DFT results

## strontium tin titanium oxide Sr2SnTiO6 (space group Fm-3m)
DFT-PBEsol results
lowest zone-centre optic mode frequency (negative when imaginary): -138.3 cm⁻¹
average high-frequency dielectric constant: 4.931
zero-frequency electronic refractive index (directional average): 2.221
signed birefringence (n_ε − n_ω): 0.000

## NaLuS2 (sodium lutetium sulfide) (space group R-3m)
DFT-PBE results
lowest zone-centre optic mode frequency (negative when imaginary): 113.0 cm⁻¹

## perovskite potassium nickel trifluoride, +1.6% isotropic strain within the (001) plane
DFT-PBE results
remark: doubtful
lowest zone-centre optic mode frequency (negative when imaginary): 129.9 cm⁻¹

## cobalt iridium nickel silicide CoIrNiSi6 (space group P3m1)
MACE-MPA-0 (machine-learned potential) results
lowest zone-centre optic mode frequency (negative when imaginary): 64.67 cm⁻¹

## MgGeSi2N4 (space group I-4)
PET-OMat-S (machine-learned potential) results
lowest zone-centre optic mode frequency (negative when imaginary): 99.87 cm⁻¹

## fluorite PrO2 (space group Fm-3m), pressurized to 4 GPa
PBEsol+U results
lowest zone-centre optic mode frequency (negative when imaginary): 268.6 cm⁻¹

## layered α-lithium aluminate, +0.5% uniaxial strain parallel to [0001]
rigid-ion Morse (force field) results
lowest zone-centre optic mode frequency (negative when imaginary): 290.8 cm⁻¹

## WMo2ReS8 (space group Pmm2)
GFN1-xTB (tight binding) results
remark: doubtful: it relaxed to a cell whose proportions differ from the given one's by over 8%
lowest zone-centre optic mode frequency (negative when imaginary): 20.16 cm⁻¹

## GeSnS2Se2, 2D slab
DFT-PBEsol results
lowest zone-centre optic mode frequency (negative when imaginary): 75.59 cm⁻¹

## YAl2Si2 (space group P-3m1)
SevenNet-0 (machine-learned potential) results
lowest zone-centre optic mode frequency (negative when imaginary): 110.9 cm⁻¹

## SnZrO3 (space group P4mm)
DFT-PBEsol results
lowest zone-centre optic mode frequency (negative when imaginary): -116.6 cm⁻¹
average high-frequency dielectric constant: 6.490
zero-frequency electronic refractive index (directional average): 2.548
signed birefringence (n_ε − n_ω): -0.064

## VF2 (vanadium(II) fluoride) (space group P4_2/mnm), +1% isotropic strain within the (001) plane
DFT (LDA) results
remark: doubtful
lowest zone-centre optic mode frequency (negative when imaginary): -54.65 cm⁻¹

## TiNbAlC (space group P-6m2)
PET-OMAD-S (machine-learned potential) results
lowest zone-centre optic mode frequency (negative when imaginary): 84.60 cm⁻¹

## YSc2GaN4 (space group I4/mmm), on the lattice of YSc2InN4
DFT-PBEsol results
lowest zone-centre optic mode frequency (negative when imaginary): -170.3 cm⁻¹

## alpha-tin monoxide (space group P4/nmm), +1.5% isotropic strain within the (001) plane
r2SCAN+D3(BJ)-ATM results
lowest zone-centre optic mode frequency (negative when imaginary): 111.6 cm⁻¹

## magnesium lead sulfide MgPbS2 (space group Pmmn)
MACE-MPA-0 (machine-learned potential) results
lowest zone-centre optic mode frequency (negative when imaginary): -106.9 cm⁻¹

## TiSi (titanium monosilicide) (space group Cmmm), under biaxial strain of +2.4% in the (100) plane, other dimensions fixed
PET-OMAD-S (machine-learned potential) results
lowest zone-centre optic mode frequency (negative when imaginary): 150.2 cm⁻¹

## barium cadmium mercury sulfide Ba2CdHgS4 (space group Pmn2_1)
MACE-MPA-0 (machine-learned potential) results
lowest zone-centre optic mode frequency (negative when imaginary): 20.78 cm⁻¹

## rock-salt calcium telluride, -1% uniaxial strain parallel to [001]
DFT-PBEsol results
lowest zone-centre optic mode frequency (negative when imaginary): 159.7 cm⁻¹

## strontium tantalum zinc antimonide SrTaZn4Sb4 (space group P2/m)
MACE-MPA-0 (machine-learned potential) results
lowest zone-centre optic mode frequency (negative when imaginary): 21.22 cm⁻¹

## 1T-tin disulfide, under biaxial strain of -2.4% in the (0001) plane, other dimensions fixed
PBE+D3(BJ) results
lowest zone-centre optic mode frequency (negative when imaginary): 210.9 cm⁻¹
average high-frequency dielectric constant: 8.182
experiment: unstrained SnS2 (P-3m1): electronic permittivity 7.6 (in the basal plane, infrared reflectivity)

## zinc-blende cadmium selenide (space group F-43m), -1.5% isotropic strain within the (111) plane
PBE+D4 results
lowest zone-centre optic mode frequency (negative when imaginary): 173.3 cm⁻¹

## GeSi2O6 (space group C2), -2% uniaxial strain parallel to [001]
rigid-ion Morse (force field) results
lowest zone-centre optic mode frequency (negative when imaginary): 136.7 cm⁻¹

## gold aluminum sulfide AuAlS2 (space group P6_3/mmc)
DFT-PBE results
lowest zone-centre optic mode frequency (negative when imaginary): 36.42 cm⁻¹